Computed values

Crystal & Case & Method & Remark & Lowest principal static permittivity & Middle principal static permittivity & Highest principal static permittivity \\
\hline
perovskite SrTiO3 supercell of 4 formula units with 2 Ti replaced by Y and 1 O removed & lowest arrangement found, stress-free, space group Pm, pseudocubic axes a ≤ b ≤ c, single domain at 0 K and fixed strain & LDA & the same calculation in r2SCAN+rVV10 missed its lab check; omits the quantum motion that keeps real SrTiO3 non-polar & 15.9 & 18.5 & 25.5 \\
oxygen-deficient Al-doped rutile TiO2 (2 Ti-site Al and 1 O vacancy in 8 f.u.) & lowest arrangement found, (101) film strained 50% of the way to the lattice of MoO2, space group P1, the ideal rutile cell's axes, single domain at 0 K and fixed strain & GGA-PBEsol & the same calculation in r2SCAN+rVV10 missed its lab check; the cell is polar, so this may be a frozen ferroelectric's response; undoped rutile TiO2 comes out much too soft & 22.2 & 33.4 & 93.5 \\